Calculated properties

We ran RPBE//rev-vdW-DF2 on the dissociation SiH3CH3* → SiH2CH3* + H* on the mixed Ru/Si-terminated RuSi(110) surface (CsCl structure) precovered with 2.1 tmm per nm² (0.97 nm² cell, tmm: trimethylenemethane) (remark: not checked against measurements; it may split as it lands) and found that its reaction energy E_rxn, non-interacting separate adsorbates is -0.11 eV. We ran rev-vdW-DF2 on the reaction CH3C(CH2)N* → CH3C(CH)N* + H* on Al/Cu-terminated θ-CuAl2(101) (remark: not checked against measurements; the surface itself rearranges) and found that its reaction energy E_rxn, non-interacting separate adsorbates is -0.11 eV. We ran RPBE ΔSCF on r²SCAN+rVV10 geometries on an N atom (in C2H6N; bonded to 2 C, and to 2 W of the surface) of reacted Ta(NMe2)5 (split into C8H24N4Ta (on W) and C2H6N (on W)) on adsorbate-free W(110) (surface coverage 0.88 nm⁻²) (remark: not checked against measurements; other products may be lower) and found that its core-level N 1s binding-energy shift (relative to N bonded to 2 C and Ta in gaseous Ta(NMe2)5, a mean over 5 such atoms, after adding the adsorbate-free surface's work function) is 0.82 eV. We ran B3LYP-D4/C-PCM with no outer waters on the [Ba(NO3)(H2O)8]⁺ cation in water (capped square antiprismatic, singlet, ligand bound by 1 O; ligand, in any protonation state: nitrate) and found that its highest harmonic vibrational frequency is 3852 cm^-1. We ran HISS on interstitial H near the interface of monoclinic ZrO2(001) on amorphous SiO2 (1.5 Å into the amorphous SiO2 from interface 1, bonded to 1 O at charge +1, bonded to 1 Si at charge -1, Fermi level at the VBM of monoclinic ZrO2, against H2 molecules) (remark: one site in one model; includes a wider rearrangement of the stack; not converged with the cell's size; its depth differs with its charge; not checked against measurements) and found that its formation energy, charge state +1 is -4.68 eV. When Cr on B's site in zinc-blende BP (F-43m) (charge -1) is calculated with PBEsol (remark: from a small supercell, whose images affect the defect strongly), the Cr self-force constant (same in all directions) is 25.5 eV/Å². When a Zn atom (bonded to 5 O; 2.70 Å from the defect) at an O vacancy with one H 2.9 Å away (charge -1; as H on metal; the missing O was bonded to 1 Ga and 2 Zn; the metals nearest to the vacant site are Ga at 1.5 Å, Zn at 1.7 Å, Zn at 1.8 Å, Zn at 2.7 Å and Ga at 3.3 Å) in amorphous phase of In-Ga-Zn-O with 1:3:6 cation stoichiometry is calculated with r²SCAN (remark: such values missed their lab check; a learned potential made the glass; metals trap two of the electrons, and in HSE06 such forms are almost never as stable as charge +1), the C_Q(⁶⁷Zn) is 19.5 MHz and the quadrupole asymmetry parameter η is 0.87. When the band of the bend of SnH bonded to three Si (2 modes per cell) at the reacting site before the step H* + H* → H2(g) (at the two atoms of one dimer (Si-H and Sn-H)) on otherwise bare Si(001)-2×1 (A_cell = 2.4 nm²) is calculated with rev-vdW-DF2 (remark: not checked against measurements), the infrared intensity per cell for polarization perpendicular to the surface is 0.5 km/mol. When a Ga atom (with a share of the trapped electrons; neighbours O at 1.89, 2.05 and 2.08 Å; H at 2.08 Å; nearest metal Ga at 2.77 Å; 1.44 Å from the defect) at an O vacancy holding one H (charge -1; as H on metal; the missing O was bonded to 4 Ga; nearest metals Ga at 1.4 Å, Ga at 1.8 Å, Ga at 2.3 Å, Ga at 2.5 Å and Ga at 3.3 Å) in In-Ga-O in the amorphous phase (In:Ga at. ratio 1:5) is calculated with HSE06 ΔSCF on r²SCAN geometries (remark: not checked against measurements; a learned potential made the glass; it may ionize in a larger cell; metals trap two of the electrons, and in HSE06 such forms are almost never as stable as charge +1; without the cell's charged background, about 0.2 eV higher per unit of positive charge), the Ga 2p core-level binding energy shift relative to the Ga average in the defect-free film is -0.86 eV. When the Ga–Ga complex (Ga_As–Ga_As) in GaAs (charge +1, spin 1/2, about Cs symmetry, nucleus: Ga with 5 Ga at 2.38 to 2.91 Å, part of the defect, 2.91 Å from the atom with the most spin) is calculated with HSE06 (remark: the ground state is unsure; the isotropic part lacks core polarization), the ⁶⁹Ga isotropic hyperfine coupling is 1.68 MHz and the anisotropic part (A∥ − a_iso)/2 of the ⁶⁹Ga hyperfine interaction is -3.85 MHz. We ran r²SCAN on an In atom (bonded to 5 O; 3.64 Å from the defect) at an O vacancy holding one H (charge +1; as H on metal; the missing O was bonded to 4 In; nearest metals In at 2.0 Å, In at 2.1 Å, In at 2.2 Å, In at 2.9 Å and In at 3.5 Å) in amorphous In2O3 (remark: such values missed their lab check, which had only other elements; a learned potential made the glass) and found that its C_Q (e²qQ/h) of ¹¹⁵In is -103 MHz and its quadrupole asymmetry parameter η is 0.87. We ran PBEsol ΔSCF on r²SCAN geometries on N on C's site next to Sn on C's site in C (Fd-3m) (charge +1, atom: N with 3 C at 1.51 Å and 1 Sn at 1.91 Å, part of the defect) (remark: such values missed their lab check; one k-point can split like atoms by about 0.3 eV) and found that its N 1s core-level binding energy shift relative to substitutional N on the C site in charge state +1 is -1.34 eV. We ran r²SCAN+rVV10 on α-PbO2-type TiO2 with 1 Nd and 1 Ta both substituting for Ti per 16 formula units (relaxed to zero stress, lowest-energy configuration sampled) (remark: this method missed its lab check; the rutile cell is partly reconstructed; the rutile cell can't hold a distortion that may lower it; the α-PbO2-type cell is partly reconstructed; these methods wrongly put other TiO2 phases below rutile; the α-PbO2-type cell's phonons weren't tested) and found that its E − E_rutile is -67.8 meV per formula unit. We ran HISS + one-dimensional multiphonon theory with HSE06 coupling on a Hf atom occupying an Y lattice site in cubic Y2O3 (Y sublattice position coordinated by 6 O atoms, mean separation 2.28 Å, total spin magnetization 1 μB (charge state 0), 0 μB (charge state -1), metastable state of the -1 defect) (remark: a lower electronic state was found; such values missed their lab check badly, and real capture can be far faster) and found that its direct NMP electron capture cross section, 300 K, charge state 0 is 9e-17 cm². We ran LAK on r²SCAN geometries on an O atom (bonded to 2 Ga and 2 Zn at 1.90 to 2.18 Å) in amorphous phase of In-Ga-Zn-O with 2:3:1 cation stoichiometry (sample 4, generated by quenching, no defect introduced) (remark: such values missed their lab check; a learned potential made the glass) and found that its ¹⁷O quadrupolar coupling constant C_Q is 3.35 MHz. We ran HSE06 on r²SCAN geometries on an O atom (bonded to 2 In, 1 Ga and 1 Zn; 2.87 Å from the defect) at an O vacancy holding one H (charge -1; as H on metal; the missing O was bonded to 3 In and 1 Zn; nearest metals In at 1.8 Å, In at 2.1 Å, Zn at 2.2 Å, In at 2.3 Å and Ga at 3.2 Å) in amorphous phase of In-Ga-Zn-O with 2:1:1 cation stoichiometry (remark: such values missed their lab check; a learned potential made the glass; it may ionize in a larger cell; metals trap two of the electrons, and in HSE06 such forms are almost never as stable as charge +1) and found that its ¹⁷O quadrupolar coupling constant C_Q is -3.64 MHz. We ran HSE06 on the Lu–F complex (Lu_Hf–F_O) in monoclinic HfO2 (charge +1, spin 1/2, on the O site with 3 Hf at a mean 2.08 Å, about C1 symmetry, nucleus: O with 3 Hf at 2.06 to 2.17 Å, 2.52 Å from the atom with the most spin) and found that its ¹⁷O HFC principal value A_ii (lowest in magnitude) is 0.06 MHz, its ¹⁷O A-tensor eigenvalue of intermediate magnitude is 0.15 MHz, its ¹⁷O A-tensor eigenvalue of largest magnitude is -83.0 MHz and its core spin-polarisation contribution to A_iso(¹⁷O) is 23.6 MHz. We ran r²SCAN+rVV10 on rescaled rev-vdW-DF2 geometries on an interstitial hydrogen impurity just beneath the (100) face of copper (weakest-bound of 9 H_ads per cell (15.4 nm⁻²) taken to its lowest-energy site with depth between 2.15 and 4.3 Å, the rest remaining H_ads) (remark: the same calculation in rev-vdW-DF2 missed its lab check on pure metals; metastable, as a structure with another adatom moved lies lower) and found that its energy relative to adsorbed H is 0.35 eV. We ran PBEsol on r²SCAN geometries on one impact of a neutral 5 eV O atom on reconstructed, unterminated β-Si3N4(0001) slab (incidence along the surface normal, lateral distance 1.78 Å to the N atom 0.8 Å below the top and 0.46 Å to the Si atom 1.9 Å below the top, slab temperature 0 K) (remark: not checked against measurements; one trajectory, not a mean) and found that its irreversible energy change: relaxed slab with the O and all ejecta at rest, over the untouched slab and the free projectile is -3.81 eV. When a Ga atom (bonded to 4 O; 3.33 Å from the defect) at an O vacancy holding one H (charge -1; as H on metal; the missing O was bonded to 2 Ga; nearest metals Ga at 1.9 Å, Ga at 2.3 Å, Zn at 2.6 Å, Ga at 2.9 Å and Zn at 3.0 Å) in amorphous In-Ga-Zn oxide (In:Ga:Zn = 1:4:1) is calculated with HSE06 on r²SCAN geometries (remark: such values missed their lab check; a learned potential made the glass; metals trap two of the electrons, and in HSE06 such forms are almost never as stable as charge +1), the ⁷¹Ga C_Q is 12.4 MHz. When Bi impurity in Al3Ru2 (I4/mmm) (chemical potentials bounded by the elemental phases or spontaneous vacancy formation, competing compounds not considered) is calculated with r²SCAN (remark: this method missed its lab check; this route is in doubt), the Ru-rich equilibrium activation enthalpy of diffusion via V_Ru, with its most stable site as the zero of energy is 8.32 eV, the equilibrium E_a for Al-vacancy-assisted diffusion from the ground-state site, Ru-rich is 3.06 eV, the equilibrium E_a for Ru-vacancy-assisted diffusion from the ground-state site, Al-rich is 3.66 eV and the Al-rich equilibrium activation enthalpy of diffusion via V_Al, with its most stable site as the zero of energy is 4.77 eV. When a C atom (in C12H29N3Ta; bonded to N and 3 C) of the adsorbed product of the step O-H* + Ta(NtBu)(NEt2)3 → O-Ta(NtBu)(NEt2)2* + HNEt2 on a-InGaZnO4 with OH coverage of 6.9 nm⁻² (surface coverage 0.86 nm⁻²) is calculated with PBEsol ΔSCF on r²SCAN+rVV10 geometries (remark: not checked against measurements; one small patch, and a learned potential made the glass; the surface is metastable, as it has a lower form; the product may have lower forms), the core-level C 1s binding-energy shift (relative to C bonded to N and 3 C in gaseous Ta(NtBu)(NEt2)3) is -0.56 eV. When an Y atom occupying a Ru lattice site in AlRu (Pm-3m) is calculated with r²SCAN, the QTAIM atomic charge q(Y) is 1.35 e, the Y magnetic moment is 0 μB, the V_rel is 14.7 Å3, the shortest Y-Al interatomic distance is 2.83 Å and the shortest Y-Ru interatomic distance is 2.90 Å. When diffusion of the interstitial B along the Σ5 (310)[001] symmetric tilt grain boundary in L12 Al3Sc is calculated with PBEsol (remark: not checked against measurements), the barrier height for diffusive migration along [001] is 0.82 eV, the barrier height for diffusive migration along [1-30] is 1.60 eV, the lowest-direction migration energy relative to bulk is -0.82 eV and the migration barrier in the easiest direction minus the bulk's, plus the segregation energy is -1.83 eV. We ran r²SCAN with semicore states on an In atom (bonded to 5 O at 2.07 to 2.26 Å) (the lower in coupling of 2 such) in amorphous In-Ga oxide (In:Ga = 3:1) (defect-free, quenched sample 8) (remark: such values missed their lab check, which had only other elements; a learned potential made the glass) and found that its C_Q (e²qQ/h) of ¹¹⁵In is -219 MHz. When the gas-phase ion-pair formation e⁻ + PtCpMe3 → PtCpMe2⁺ + CH3⁻ + e⁻ is calculated with B2GP-PLYP-D3(BJ)//ωB97X-D3(BJ) (remark: not checked against measurements), the thermochemical threshold at 0 K is 9.17 eV. When the band of the Si-H stretch of SiH bonded to Ge and two Si (one mode per cell) at the reacting site before the step H* + H* → H2(g) (at the two atoms of one dimer (Si-H and Si-H)) on otherwise clean Si0.75Ge0.25(001)-2×1 (A_cell = 2.4 nm²) is calculated with r²SCAN+rVV10 (remark: not checked against measurements), the infrared intensity per cell for polarization perpendicular to the surface is 4.9 km/mol. When a pair of substitutional silicon (replacing molybdenum) and interstitial hydrogen atoms in Mo (Im-3m) (108-site supercell, pair separation 3.62 Å, 1 common host neighbor, H coordinated by 4 Mo) is calculated with RPBE on rescaled r²SCAN geometries (remark: not checked against measurements), the binding energy (positive for attraction) is 0.022 eV. We ran HSE06 on interstitial carbon near the 4H-SiC(1-100)/SiO2 interface (6.2 Å from interface 2 inside 4H-SiC, 1 C + 2 Si bonds in charge state +2, 4 Si bonds in charge state -2) (remark: one site in one model; this method missed its lab check; includes rebonding) and found that its E_vert(+2 → +1) − E_V in 4H-SiC is 1.48 eV, its ionic relaxation energy in charge state +1 after a vertical transition from charge state +2 is 0.68 eV, its E_vert(+1 → +2) − E_V in 4H-SiC is 0.18 eV, its ionic relaxation energy in charge state +2 after a vertical transition from charge state +1 is 0.61 eV and its mass-weighted atomic displacement on charge capture or emission, ΔQ (+2/+1) is 9.8 amu^½ Å. When a C atom (in C2H6Al; bonded to 3 H and Al; C-Al 2.02 Å) of reacted AlMe3 (split into C2H6Al (on O) and CH3 (on Zn)) on hydroxylated (0001) surface of wurtzite ZnO with 5.6 bridging OH groups per nm² (surface coverage 0.92 nm⁻²) is calculated with PBEsol ΔSCF on r²SCAN+rVV10 geometries (remark: its lab check passed, but had no case like this; the slab has an unscreened polarization field; the slab's own field lowers the top's lines by roughly 0.2 eV against the substrate's; other products may be lower), the C 1s core ionization energy (relative to the vacuum level of the surface with no adsorbate, calibrated using one experimental peak) is 286.73 eV. When the ligand-exchange pathway from Ga(C2H5)2(CH3) + Al(CH3)3 to Ga(C2H5)(CH3)2 + Al(C2H5)(CH3)2 in the gas phase is calculated with CCSD(T)//ωB97X-D3(BJ) (remark: not checked against measurements), the ΔH_r(T = 298 K) is 4.4 kJ/mol. When gas-phase Sb(N(CH3)2)3 + N2H4 → Sb(N(CH3)2)2(NH2NH) + HN(CH3)2 is calculated with PBE0-D3(BJ)//ωB97X-D3(BJ) (remark: the same calculation in ωB97M-V missed its lab check on activation energies; part of the path wasn't followed, so the barrier may be higher), the ΔH‡(298 K) relative to separated reactants on the singlet surface is 51.0 kJ/mol.